[vdW-DF2] Hf(NEtMe)4 adsorbed on bare Al(111), adsorbed without dissociation, 0.69/nm²: shortest N(adsorbate)-Al(surface) bond length = 2.00 Å